Calculated properties

1. trigonal InZrHfN (P-3m1): WC density of states N(E) averaged over approximately EF ± 0.2 eV 0.384 states/eV per atom